Calculated properties

the a-Mg0.8Hf0.2O1.2/GaN interface was studied in dielectric-dependent PBE0 (remark: a learned potential made the glass), where its calculated dielectric film band gap (E_g) equals 5.937 eV.